r2SCAN+rVV10 predicts that the reaction [C2H5S]* + Mo(CO)6 → [C2H5S]Mo(CO)5* + CO at a full inhibitor layer of ethanethiol (bound by EtSH → C2H5S* + ½ H2; 5.0 per nm²) on clean TiN(100) surface (1.78 nm² cell) (remark: not checked against measurements; an unconfirmed saddle; other bonds change too) has a saddle-point energy relative to the isolated reactants of 1.09 eV.

optB88-vdW//r2SCAN+rVV10 gives the reaction C8H17S* + H2 → OctSH + H* at a full inhibitor layer of 1-octanethiol (bound by OctSH → C8H17S* + ½ H2; 6.1 per nm²) on clean (111) facet of Cu (1.48 nm² cell) (remark: r2SCAN+rVV10 missed its lab check on layers' densities and losses; a higher saddle may lie on the way) a saddle-point energy relative to the isolated reactants of 1.24 eV and a largest local barrier along the path, from an on-path minimum of 0.87 eV.

ωB97M-V//r2SCAN+rVV10 predicts that the reaction Hf(NMe2)4 → HfC8H24N4(H)* (in which the surface's O-H bond parts, with what it took from the surface in brackets; Hf(NMe2)4 = tetrakis(dimethylamido)hafnium) at a full inhibitor layer of butyltrihydroxysilane (bound by Si(nBu)(OH)3 + OH* → SiC4H11O3* + H2O; 4.2 per nm²) on amorphous HfO2 surface with an OH density of 6.7 nm⁻² (1.19 nm² cell) (remark: not checked against measurements; from a constrained structure, not a true saddle; one patch of a glass that a learned potential made; the reference layer relaxed to a lower form; the top may be a constrained point on the way into the layer) has a saddle-point energy relative to the isolated reactants of -0.09 eV.

rev-vdW-DF2//r2SCAN+rVV10 predicts that the reaction Hf(NMe2)4 → C8H23HfN4* + H* (by C-H scission; Hf(NMe2)4 = tetrakis(dimethylamido)hafnium) at a full inhibitor layer of butyltrihydroxysilane (bound by Si(nBu)(OH)3 → SiC4H11O3* + ½ H2; 5.1 per nm²) on clean (0001) facet of Ru (1.57 nm² cell) (remark: not checked against measurements; from a constrained structure, not a true saddle) has a saddle-point energy relative to the isolated reactants of 6.62 eV, a ΔE‡ (from the adsorbed state) of 7.19 eV and a shift of the transition-state energy by the inhibitor, inhibited less uninhibited surface, each at its best site of 9.45 eV.

r2SCAN+rVV10 gives the reaction O-H* + MoCl5 → O-MoCl4* + HCl at a full inhibitor layer of (dimethylamino)dimethyl(octyl)silane (bound by SiMe2(nOct)(NMe2) + H* → SiC10H23* + C2H7N; 2.8 per nm²), less one molecule per cell, on amorphous SiO2 surface with an OH density of 4.1 nm⁻² (1.45 nm² cell) (remark: not checked against measurements; one patch of a glass that a learned potential made; the reference layer relaxed to a lower form; the slab has a lower form) a saddle-point energy relative to the isolated reactants of -0.07 eV, a ΔE‡ (from the adsorbed state) of 0.59 eV, a shift of the transition-state energy by the inhibitor, inhibited less uninhibited surface, each at its best site of 0.34 eV, an energy of the adsorbed products relative to the separated reactants of -0.09 eV and an overall reaction energy, separated reactants to separated products of -0.06 eV.

r2SCAN+rVV10 gives the reaction C6H6N* + NH3 → aniline + NH2* at a full inhibitor layer of aniline (bound by aniline → C6H6N* + ½ H2; 2.7 per nm²) on clean (110) facet of W (1.48 nm² cell) (remark: this method missed its lab check on layers' densities and losses) a saddle-point energy relative to the isolated reactants of 0.31 eV, an energy of the adsorbed products relative to the separated reactants of 0.26 eV, an overall reaction energy, separated reactants to separated products of 1.60 eV and a gaseous product desorption energy of 1.34 eV.

rev-vdW-DF2//r2SCAN+rVV10 gives the reaction MoF6 → MoF5* + F* at a full inhibitor layer of acetylacetone (enol) (bound by Hacac → C5H7O2* + ½ H2; 3.3 per nm²) on clean (110) facet of Mo (1.54 nm² cell) (remark: not checked against measurements) a saddle-point energy relative to the isolated reactants of 0.53 eV and a shift of the transition-state energy by the inhibitor, inhibited less uninhibited surface, each at its best site of 3.08 eV.

HSE06-D3(BJ)//r2SCAN+rVV10 predicts that the reaction [C5H4N]H* + Ru(EtCp)2 → [C5H4N]Ru(EtCp)* + EtCpH (Ru(EtCp)2 = bis(ethylcyclopentadienyl)ruthenium) at a full inhibitor layer of pyridine (bound by pyridine → C5H4N* + H*; 2.0 per nm²) on amorphous MoO3, OH coverage 4.1 nm⁻² (native MoOx model) (1.46 nm² cell) (remark: not checked against measurements; a structure isn't fully relaxed; from a constrained structure, not a true saddle; its electronic state is in doubt; one patch of a glass that a learned potential made) has a saddle-point energy relative to the isolated reactants of 2.47 eV and a ΔE‡ (from the adsorbed state) of 3.36 eV.

ωB97M-V//r2SCAN+rVV10 predicts that the reaction Ru(EtCp)* + H2 → RuH* + EtCpH on amorphous Al2O3 carrying chemisorbed O-Ru(EtCp)* (from Ru(EtCp)(dmpd) + O-H*, Hdmpd eliminated), 7.2 OH per nm² (1.11 nm² cell) (remark: not checked against measurements; from a constrained structure, not a true saddle; one patch of a glass that a learned potential made; the reference surface relaxed to a lower form; the slab has a lower form) has a saddle-point energy relative to the isolated reactants of 0.70 eV.

rev-vdW-DF2//r2SCAN+rVV10 gives the reaction N-H* + HfCl4 → N-HfCl3* + HCl at a full inhibitor layer of octylphosphonic acid (bound by OctPO3H2 + NH2* → PC8H18O3* + NH3; 4.3 per nm²), less one molecule per cell, on amorphous Si3N4 with 4.3×10¹⁴ cm⁻² NH2 and 4.3×10¹⁴ cm⁻² NH (1.16 nm² cell) (remark: not checked against measurements; its edge-sharing tetrahedra may be unusually reactive; one patch of a glass that a learned potential made; the reference layer relaxed to a lower form; the slab has a lower form) a saddle-point energy relative to the isolated reactants of 1.42 eV, a ΔE‡ (from the adsorbed state) of 1.73 eV, a shift of the transition-state energy by the inhibitor, inhibited less uninhibited surface, each at its best site of 2.49 eV, an energy of the adsorbed products relative to the separated reactants of 1.41 eV and an overall reaction energy, separated reactants to separated products of 1.28 eV.

HSE06-D3(BJ)//r2SCAN+rVV10 predicts that the reaction O-H* + Hf(NMe2)4 → O-Hf(NMe2)3* + HNMe2 (Hf(NMe2)4 = tetrakis(dimethylamido)hafnium) at a full inhibitor layer of aniline (bound by aniline + OH* → C6H6N* + H2O; 3.3 per nm²) on hydroxylated hexagonal La2O3(0001) slab with a surface OH concentration of 10.0 nm⁻² (1.20 nm² cell) (remark: not checked against measurements; a higher saddle may lie on the way; an unconfirmed saddle; the slab has a lower form; the surface has many forms, and lower ones may exist) has a saddle-point energy relative to the isolated reactants of 1.40 eV, a ΔE‡ (from the adsorbed state) of 2.25 eV and a shift of the transition-state energy by the inhibitor, inhibited less uninhibited surface, each at its best site of 3.32 eV.